Compound; Space group; Case; Functional; Remark; Result
FeCoPd; P3m1, trigonal; +2% uniaxial strain along [0001]; MACE-MPA-0 (machine-learned potential); -; "E(ε) − E(0) 3.965 meV per atom; uniaxial stress (+ tensile, − compressive) 4.772 GPa"
PbCl2-type barium chloride; -; +1.5% biaxial strain in the (100) plane, other dimensions held; PET-OMat-S (machine-learned potential); -; "E(ε) − E(0) 2.239 meV per atom; mean biaxial stress (tension positive) 0.731 GPa"
Ba₂ZrPbO₆; P4/mmm, tetragonal; +1.5% biaxial strain in the (001) plane; PET-OMAD-S+D3(BJ) (machine-learned potential); -; "E(ε) − E(0) 6.145 meV per atom; mean biaxial stress (tension positive) 4.277 GPa"
CuPt-ordered In₀.₅Ga₀.₅Sb; -; +2% biaxial strain in the (11-20) plane; PET-OMat-S (machine-learned potential); -; "E(ε) − E(0) 6.389 meV per atom; mean biaxial stress (tension positive) 1.490 GPa"
CBTSe (BaCu₂SnSe₄); Ama2, orthorhombic; -2.4% biaxial strain in the (100) plane; GGA-PBE; -; E(ε) − E(0) 5.876 meV per atom
SnPbSeTe; R3m, rhombohedral; -3.6% uniaxial strain along [0001], other dimensions held; DFT-LDA; -; "E(ε) − E(0) 8.803 meV per atom; uniaxial stress (+ tensile, − compressive) -2.844 GPa"
ordered In₀.₅Ga₀.₅Sb₀.₇₅P₀.₂₅; R3m, rhombohedral; +3% uniaxial strain along [11-20]; GGA-PBE; doubtful; E(ε) − E(0) 3.670 meV per atom
molybdenum phosphide (MoP); P6₃/mmc, hexagonal; +1.5% biaxial strain in the (10-10) plane; PET-MAD-S 1.6 (machine-learned potential); -; "E(ε) − E(0) 9.129 meV per atom; mean biaxial stress (tension positive) 6.722 GPa"
ordered In₀.₅Ga₀.₅N; P3m1, trigonal; +2% biaxial strain in the (0001) plane, other dimensions held; GGA-PBEsol; -; "E(ε) − E(0) 10.95 meV per atom; mean biaxial stress (tension positive) 6.478 GPa"
Al2GeSiO7; Cm; -2.25% biaxial strain in the (001) plane, other dimensions held; GGA-PBEsol; -; "E(ε) − E(0) 13.94 meV per atom; mean biaxial stress (tension positive) -9.454 GPa"
BaPbSn₂F₈; -; 2D sheet, -1.5% biaxial strain in its plane; PBE+D3(BJ); -; "E(ε) − E(0) 2.645 meV per atom; average in-plane stress σ_2D (+ tensile, − compressive) -0.968 N/m"
ScCu₂InO₄; P2/m, monoclinic; +0.5% biaxial strain in the (001) plane; GGA-PBE; -; "E(ε) − E(0) 0.325 meV per atom; mean biaxial stress (tension positive) 0.902 GPa"
GeSc2SeTe3; -; sheet, +1% biaxial strain in its plane; rev-vdW-DF2; -; "E(ε) − E(0) 1.366 meV per atom; average in-plane stress σ_2D (+ tensile, − compressive) 1.101 N/m"
rubidium dichromate (Rb₂Cr₂O₇); C2/c, monoclinic; +3% uniaxial strain along [010], other dimensions held; DFT-LDA; -; "E(ε) − E(0) 1.379 meV per atom; uniaxial stress (+ tensile, − compressive) 1.220 GPa"
ordered Sn₀.₅Ge₀.₅Se; R3̄m, rhombohedral; +3.6% uniaxial strain along [11-20]; GGA-PBEsol; -; "E(ε) − E(0) 6.757 meV per atom; uniaxial stress (+ tensile, − compressive) 2.511 GPa"
rock-salt MgS; Fm-3m; -1.5% biaxial strain in the (001) plane; BLYP+D3; -; "E(ε) − E(0) 4.264 meV per atom; mean biaxial stress (tension positive) -2.548 GPa"
tungsten triselenide (WSe₃); P4/ncc, tetragonal; -3% biaxial strain in the (001) plane, other dimensions held; PBE+D3(BJ); -; "E(ε) − E(0) 26.79 meV per atom; mean biaxial stress (tension positive) -5.380 GPa"
LaCeBr6; P-6; +2% uniaxial strain along [11-20]; PET-OMat-S (machine-learned potential); -; "E(ε) − E(0) 0.715 meV per atom; uniaxial stress (+ tensile, − compressive) 0.336 GPa"
Sc2Ta2Al3; P6/mmm; -0.5% biaxial strain in the (0001) plane; PET-OMat-S (machine-learned potential); -; "E(ε) − E(0) 0.774 meV per atom; mean biaxial stress (tension positive) -1.364 GPa"
indium monoselenide (InSe); -; 2D sheet, +1% biaxial strain in its plane; PET-OMat-S (machine-learned potential); -; "E(ε) − E(0) 1.403 meV per atom; average in-plane stress σ_2D (+ tensile, − compressive) 0.608 N/m"
ZrTi3O8; P-4m2; -0.75% uniaxial strain along [110]; GGA-PBEsol; -; "E(ε) − E(0) 0.338 meV per atom; uniaxial stress (+ tensile, − compressive) -1.111 GPa"
HfZr6TiN8; P2/m; +3% uniaxial strain along [010], other dimensions held; SevenNet-l3i5 (machine-learned potential); -; "E(ε) − E(0) 12.65 meV per atom; uniaxial stress (+ tensile, − compressive) 10.98 GPa"
ordered Cd₀.₅Zn₀.₅O; P3m1, trigonal; -2.25% biaxial strain in the (0001) plane, other dimensions held; DFT-LDA; -; "E(ε) − E(0) 11.44 meV per atom; mean biaxial stress (tension positive) -6.349 GPa"
ordered MoS₀.₅Se₀.₅Te; P3m1, trigonal; +2% biaxial strain in the (0001) plane, other dimensions held; r2SCAN+rVV10; -; "E(ε) − E(0) 10.60 meV per atom; mean biaxial stress (tension positive) 3.794 GPa"